First-principles data

At the DFT (PBEsol) level, the (110) surface of half-Heusler ScAuSn (F-43m) (4.5 Å film) shows an electron affinity of 3.82 eV.
According to BLYP, the (11-20) surface plane of rhombohedral ScAlN2 (R3m) (film thickness 11.5 Å) has an electron affinity of 2.04 eV.
At the WC level, a sheet of PbBr2 shows an electron affinity of 4.34 eV.
According to SCAN, the (010) surface of Li2ScBiS4 (C2/m) (9.5 Å film) has an electron affinity of 3.98 eV.
According to PBE+D3(BJ), an atomically thin sheet of hexagonal MoSTe (P6_3mc) (1L) (remark: doubtful) has an electron affinity of 3.27 eV.
According to MS2, the (001) surface of Zn2As3I (C2/c) (3.9 Å film) has an electron affinity of 3.75 eV.
At the WC level, the (010) surface plane of monoclinic Sc2TiSiO7 (Cm) (film thickness 4.3 Å) shows an electron affinity of 2.07 eV.
According to PBE+D3(BJ), the (100) surface plane of orthorhombic GeSiO4 (Pmn2_1) (film thickness 8.4 Å) has an electron affinity of 5.66 eV.
At the PBE0@PBE level, an atomically thin sheet of In12TeSe10S shows an electron affinity of 3.57 eV.
According to r²SCAN+rVV10, the (010) surface plane of orthorhombic BaAg2SnS4 (I222) (film thickness 10.7 Å) has an electron affinity of 4.06 eV.
According to PBE+D3(BJ), the (100) surface of InGaP2 (Pmn21) (4.0 Å film) has an electron affinity of 3.66 eV.
According to DFT (PBE), the (001) surface plane of cubic caesium iodide (Fm-3m) (film thickness 3.8 Å) has an electron affinity of 1.52 eV. When CsI (Pm-3m) is measured, the electron affinity is 0.1 eV.
At the DFT (PBE) level, the (010) surface of LiCoF4 (P21/c) (9.6 Å film) (remark: not the ground state) shows an electron affinity of 7.81 eV.
At the DFT (LDA) level, the (11-20) surface plane of rhombohedral In2CTe (R3m) (film thickness 7.9 Å) shows an electron affinity of 4.45 eV.
According to DFT (PBEsol), the (11-20) surface plane of rhombohedral Pb3Sn2S2Se3 (R-3m) (film thickness 8.6 Å) has an electron affinity of 3.68 eV.
At the HSE06@PBE level, the (101) surface plane of tetragonal Na4SSe (P4/mmm) (film thickness 7.7 Å) shows an electron affinity of 1.58 eV.